First-principles data

When gaseous W(CO)4(py) (name: tetracarbonyl(pyridine)tungsten) is calculated with G0W0@ωB97X-D3(BJ)//ωB97X-D3(BJ) (remark: not checked against measurements), the binding energy of occupied level 13 (counted from the highest, with levels of like energy grouped) is 15.1 eV, the binding energy of occupied level 14 (counted from the highest, with levels of like energy grouped) is 15.3 eV, the binding energy of occupied level 15 (counted from the highest, with levels of like energy grouped) is 15.8 eV, the binding energy of occupied level 16 (counted from the highest, with levels of like energy grouped) is 16.2 eV, the binding energy of occupied level 17 (counted from the highest, with levels of like energy grouped) is 17.3 eV and the binding energy of occupied level 18 (counted from the highest, with levels of like energy grouped) is 17.4 eV. When a Ga atom (bonded to 5 O; 3.31 Å from the defect) at an O vacancy holding one H (charge -1; as H on metal; the missing O was bonded to 2 Ga and 1 Zn; nearest metals Ga at 1.4 Å, Zn at 1.8 Å, Ga at 2.2 Å, Ga at 3.1 Å and Ga at 3.2 Å) in amorphous Ga-Zn oxide (Ga:Zn = 2:1) is calculated with LAK on r²SCAN geometries (remark: such values missed their lab check; a learned potential made the glass; metals trap two of the electrons), the quadrupole coupling C_Q of ⁷¹Ga is -16.1 MHz. When HF* decomposition to F* + H* on Si-terminated HfSi(210) (axis convention b < c < a) is calculated with harmonic transition-state theory on r²SCAN+rVV10//rev-vdW-DF2 (remark: the same calculation in rev-vdW-DF2 missed its lab check on barriers), the log10 of the forward rate constant in s⁻¹ (200 °C) is 13.0, the log10 of the forward rate constant in s⁻¹ (300 °C) is 13.1, the log10 of the forward rate constant in s⁻¹ (400 °C) is 13.0, the log10 of the backward rate constant in s⁻¹ (300 °C, per site at unit coverages) is 0.9 and the log10 of the reaction probability per collision from the gas (300 °C) is 0.0. We ran PBEsol on K migration by the interstitial mechanism in ZrSiO4 in I41/amd (path: the lowest for long-range travel along one line, charge +1) (remark: not checked against measurements) and found that its migration barrier is 0.03 eV, its migration volume (positive if pressure raises the barrier) is 0.7 Å³, its slope of the migration barrier with tensile biaxial strain in the (001) plane is -18 meV/% and its slope of the migration barrier with tensile strain under uniaxial stress along [100] is -8 meV/%. When F-43m GaSb containing 5.5×10²⁰ cm⁻³ of Hg_Ga defects (3.12% of Ga sites) (periodic impurity array (q = 0), undoped r2SCAN+rVV10 latt. params., w/o SOC) is calculated with TASK on r²SCAN geometries (remark: the same calculation in HSE06 missed its lab check), the theoretical change in the band gap (undoped host with as many holes in jellium) is 0.001 eV, the rise of the absorption edge (undoped host with as many holes in jellium) is 0.505 eV, the optical effective mass (undoped host with as many holes in jellium) is 0.307 m_e and the unscreened plasma energy (undoped host with as many holes in jellium) is 1.57 eV. We ran r²SCAN+rVV10 on a Sb atom (bonded to 3 N, and to 2 Cu of the surface) of intact adsorbed Sb(NMe2)3 on Cu(111) (clean surface) (surface concentration Γ = 1.14 nm⁻²) and found that its shortest bond length Sb-N is 2.04 Å, its longest bond length Sb-N is 2.36 Å, its shortest bond length Sb-Cu (to the surface) is 2.56 Å, its longest bond length Sb-Cu (to the surface) is 2.63 Å and its height above the adsorbate-free surface's top heavy atom is 2.2 Å. When cleavage fracture on a (111) plane decorated with La_Ir substitutional defects in iridium in Fm3̄m (La coverage 3.91 atoms nm⁻² or 1 per 4 primitive 1×1 cells, no net cell charge, cleavage through a 2.22 Å interlayer gap) is calculated with r²SCAN (remark: r2SCAN probably overstates the clean faces' magnetism), the traction (at a rigid opening of 0.25 Å) is 25.5 GPa, the traction (at a rigid opening of 0.45 Å) is 30.2 GPa, the traction (at a rigid opening of 0.65 Å) is 28.5 GPa, the traction (at a rigid opening of 0.9 Å) is 23.3 GPa, the traction (at a rigid opening of 1.4 Å) is 12.9 GPa and the traction (at a rigid opening of 2.2 Å) is 4.21 GPa. When the gas-phase dissociative electron attachment e⁻ + NbCl4(NHtBu) → NbCl3(NHtBu)⁻ + Cl is calculated with B2GP-PLYP-D3(BJ)//ωB97X-D3(BJ) (remark: not checked against measurements), the thermochemical threshold energy at 0 K is 1.47 eV. We ran r²SCAN on an added O atom (bonded to 6 W at 1.96 to 2.68 Å; 3.6 Å into the electrode from the electrode's outer plane) at interstitial O (3.6 Å into the electrode from the electrode's outer plane) in a stack of amorphous SiO2 between W(110) electrodes with 1.8 more O per nm² (remark: one small model of the interface; the stack has a lower, rebuilt form) and found that its Bader charge of O (ground state) is -1.31 e. We ran optB88-vdW on rev-vdW-DF2 geometries on an ordered monolayer of the alcohol C12H26O (R-OH → RO* + H*, R = dodecyl, H* on a surface anion) on bare AlN(10-10) (4.32 molecules per nm², 2 per cell) (remark: not checked against measurements) and found that its reaction energy per molecule (from the uncoated surface and the gas, negative if favourable) is -4.56 eV. When an isolated slab with 6 metal-atom layers built from bulk P42/nmc ZrO₂ in the (101) orientation (indexing cell: 3.6 × 3.6 × 5.2 Å, surfaces: bare, defects per 45 Å² cell: 2 Sc_Zr and 1 V_O, dopant position: outermost cation layer) is calculated with PBEsol on r²SCAN+rVV10 geometries (remark: the same calculation in r2SCAN+rVV10 missed its lab check; the doped film is only metastable with the dopants in the middle; includes a rearrangement of a face with the dopants in the middle), the segregation energy from the film's middle (negative if favorable) is -0.466 eV per Sc. When vacancy-compensated Ba-doped Pca2₁ HfO₂, Ba on 6.25% of cation sites and vacancies on 3.12% of O sites ((001) thin film, in-plane biaxial strain 0%, one Hf₃₀Ba₂O₆₂ quasirandom supercell, homogeneous ferroelectric switching along the Pbcm path in which O²⁻ penetrates the cation planes) is calculated with HSE06 on r²SCAN+rVV10 geometries (remark: not checked against measurements), the switching barrier is 160.8 meV per formula unit.